Computed values

Hf3TiS2Se6 in P3m1, #156, neutral Hf vacancy defect (site 1 of 3), 48 atoms per supercell by MGGAC (remark: doubtful: the moment doesn't fit the electron count, so bands are partly filled on this k-mesh) -> total spin magnetic moment of the cell 3.4 μB, largest atomic spin magnetic moment 0.382 μB
CaF2 in Pnma, #62, Sc at the Ca position, 1/8 substitution by r2SCAN -> total spin magnetic moment of the cell 1 μB, largest atomic spin magnetic moment 0.631 μB
Mo2SSeTe2, Bi at the Se position in a sheet, 1/6 substitution by r2SCAN -> total spin magnetic moment of the cell 1 μB, largest atomic spin magnetic moment 0.246 μB
orthorhombic CaHfO3 in Pnma, #62, neutral Ca on the Hf site, 40 atoms per supercell by r2SCAN -> total spin magnetic moment of the cell 2 μB, largest atomic spin magnetic moment 0.251 μB
Ta2NbMoCo8 in P3m1, #156, neutral Co vacancy defect (site 3 of 4), 36 atoms per supercell by PBEsol (remark: doubtful: two programs disagree under PBEsol) -> total spin magnetic moment of the cell 6.896 μB
SrWO4 in C2/c, #15, Bi at the W position, 1/4 substitution by optB88-vdW -> total spin magnetic moment of the cell 1.001 μB, largest atomic spin magnetic moment 0.192 μB
FrAuCl3 in I4/mmm, #139, Te at the Cl position (site 1 of 2), 1/24 substitution by PBEsol -> total spin magnetic moment of the cell 1 μB, largest atomic spin magnetic moment 0.427 μB
rock-salt MnN in Fm-3m, #225, Pb at the Mn position, 1/16 substitution by r2SCAN (remark: not the ground state; doubtful) -> total spin magnetic moment of the cell 56.81 μB
Ba3CaRu2O9 in P-3m1, #164 by r2SCAN -> total spin magnetic moment of the cell 12 μB
In2Si2O7 in Fd-3m, Se substituting for In, 1 in 8 by r2SCAN (remark: doubtful: the cell isn't fully relaxed) -> total spin magnetic moment of the cell 1 μB, largest atomic spin magnetic moment 0.288 μB
Sr2FeAs2O6 in C2/m, #12, neutral Sr vacancy defect, 33 atoms per supercell by PBEsol -> total spin magnetic moment of the cell 14 μB, largest atomic spin magnetic moment 3.781 μB
Ba3TiFe2O9 in P-3m1, Ga substituting for Fe (site 3 of 3), 1 in 4 by rSCAN -> total spin magnetic moment of the cell 11 μB, largest atomic spin magnetic moment 4.098 μB
CuSiO3 in Pmma, #51, Se at the O position (2-fold site), 1/18 substitution by optB88-vdW (remark: not the ground state) -> total spin magnetic moment of the cell 6 μB, largest atomic spin magnetic moment 0.639 μB
Pb6S5Se in Pmmm, Sb substituting for S (site 3 of 3), 1 in 10 by CAM-B3LYP (remark: doubtful: a missing or small moment may come from starting with too little spin, or none) -> total spin magnetic moment of the cell 0.000 μB, largest atomic spin magnetic moment 0.000 μB
cubic SrTiO3 in Pm-3m, Co substituting for Ti, 1 in 8 by PBEsol -> total spin magnetic moment of the cell 1 μB, largest atomic spin magnetic moment 0.677 μB
TiIrCoSi in F-43m, #216, Mg at the Ti position, 25% Mg-doped by LDA (remark: not the ground state; doubtful: the moment doesn't fit the electron count, so bands are partly filled on this k-mesh) -> total spin magnetic moment of the cell 5.782 μB, largest atomic spin magnetic moment 1.118 μB
Ti4Pt4GeSi3 in R3m, #160, neutral Si vacancy defect (site 1 of 3), 36 atoms per supercell by r²SCANh -> total spin magnetic moment of the cell 2 μB, largest atomic spin magnetic moment 0.274 μB
Ba3HfSn2O9 in P-3m1, #164, vanadium at the Sn position, 1/6 substitution by r²SCAN+D3(BJ) -> total spin magnetic moment of the cell 1 μB, largest atomic spin magnetic moment 0.906 μB
Cs5AuO2Se in P4/mmm, #123, Pt at the Au position, 1/4 substitution by PBEsol -> total spin magnetic moment of the cell 1 μB, largest atomic spin magnetic moment 0.392 μB
AgBC4N4 in P-43m, #215, W at the Ag position, 1/4 substitution by r²SCAN+D3(BJ)-ATM -> total spin magnetic moment of the cell 1 μB, largest atomic spin magnetic moment 0.142 μB
LiCl in P63/mmc, #194, neutral Cl vacancy defect, 48 atoms per supercell by HLE16 -> total spin magnetic moment of the cell 1.012 μB, largest atomic spin magnetic moment 0.011 μB
Ag3SbF12 in P-1, neutral F interstitial, 32-atom cell by PBEsol -> total spin magnetic moment of the cell 1 μB, largest atomic spin magnetic moment 0.316 μB
LiNbO2 in P63/mmc, #194, B at the O position, 1/16 substitution by vdW-DF-cx (remark: doubtful: the moment doesn't fit the electron count, so bands are partly filled on this k-mesh) -> total spin magnetic moment of the cell 0.527 μB, largest atomic spin magnetic moment 0.130 μB
Ba2MgB2O6 in R-3m, #166, Cd at the B position, 1/8 substitution by PBEsol -> total spin magnetic moment of the cell 1 μB, largest atomic spin magnetic moment 0.189 μB